Computed values

Fe2PtNi2 (P4mm) was studied in MACE-MPA-0 (machine-learned potential), where its bulk modulus equals 189 GPa.
Within DFT (PBEsol), NaAg3ZrSe3S (R3m) is found to have a bulk modulus of 36 GPa.
Within DFT (PBEsol), Cd₃ZnSTe₃ (Amm2, No. 38) is found to have a bulk modulus of 45 GPa.
Within PET-OMat-S (machine-learned potential), the Mg-Sn compound Mg₅Sn₂ (Ibam, No. 72) is found to have a bulk modulus of 42 GPa.